r²SCAN run on InGaCuO4 (#8) (remark: doubtful: a label or description may not fit the structure that was computed) finished: cell length a = 5.890 angstrom, b lattice parameter = 3.400 angstrom, unit-cell edge length c = 8.348 angstrom